Simulation summary

Task: estimate the DFT (PBEsol) result for RbKSnCl$_6$ (space group I-4).
Answer: formation energy -1.55 eV per atom

Task: estimate the r2SCAN meta-GGA result for PtAgB$_2$F$_8$ (space group P-3m1).
Answer: formation energy -2.10 eV per atom

Q: What does r2SCAN meta-GGA give for UCo$_2$Ni$_2$Sn (space group Imm2) (remark: doubtful: it includes the strain energy of another functional's geometry)?
A: The formation energy is -0.05 eV per atom.

Task: estimate the DFT (PBEsol) result for MgZn3Se4 (space group P-4m2).
Answer: formation energy -0.79 eV per atom